r2SCAN meta-GGA gives SbAsO$_3$ (P2$_1$/c, monoclinic) a mass density of 4.83 g/cm³, an energy relative to the most stable decomposition products of -17 meV/atom and a cohesive energy of 4.11 eV atom⁻¹.